SCAN+rVV10 gives Fe1 Si1 Ti1 [P6_3/mmc] (in the unit cell of TiFeGe) (remark: doubtful) a near-Fermi-level density of states (DOS, window half-width ≈ 0.2 eV) of 0.806 states/eV per atom, a spin polarization near EF of -32.27 % and a largest local magnetic moment (spin contribution) of 1.421 μ_B. PET-MAD-S 1.6+D3(BJ) (machine-learned potential) predicts that Cs1 I3 K2 [P-3m1] (remark: without LO-TO splitting) has an ω_max(Γ) of 128 cm^-1. r2SCAN gives CaTiNb2O8 [I-4m2] a lowest photon energy hν with α ≥ 10 μm⁻¹ of 3.182 eV, a R at 589 nm of 17.66 %, a refractive index at 589 nm of 2.450, an optical constant k at λ = 589 nm of 0.000, a refractive index at 193 nm of 2.275 and an optical constant k at λ = 193 nm of 1.301. HSE06 gives Al4 Ni1 Pt1 Ru2 [P4mm] a lowest zone-centre optic mode frequency (negative when imaginary) of 75.84 cm^-1. PBEsol predicts that rutile VO2 [P42/mnm] (+1.5% shear strain between [001] and [100]) has a magnetic moment of 0.33 Bohr magnetons per atom. r2SCAN predicts that Pt2Ni [Immm] (spins ferromagnetic) has an E_form of -0.07 eV/atom. r2SCAN gives Ag2 Br4 Cs1 Tl1 [I222] a S-wave velocity of the polycrystalline material of 0.846 km s⁻¹ and a Debye temperature derived from elastic moduli of 85.98 K. r²SCAN+D3(BJ) predicts that WTiS2Se2 [P-6m2] (-2.4% biaxial strain in the (0001) plane) has a ΔE vs. the undeformed cell of 17.32 meV atom⁻¹ and an average of the two in-plane principal stresses (tension taken as positive) of -5.885 GPa. MS2 predicts that Bi3 In4 Sb1 Sn4 [P-43m] (at a pressure of 2 GPa) has a theoretical energy gap of 0.00 eV. HSE06+BSE gives silane [I-43m] a ground-state direct-exciton binding energy of 1.936 eV, an optical gap (lowest bright exciton) of 6.406 eV and a BSE refractive index at 589 nm of 1.717. r2SCAN predicts that Co6GaAl5 [Cmmm] (+0.5% biaxial strain in the (001) plane) has a cell parameter a of 4.018 Å, a lattice parameter b of 12.05 Å, a lattice parameter c of 5.631 Å, a theoretical density of 6.800 g/cm³, a ⟨dNN⟩ of 2.448 Å and a minimum first-shell distance around Co of 2.443 Å. PET-OMat-S (machine-learned potential) gives Zn7STe6 [I-4m2] a volume per atom of 28.1 Å³ per atom.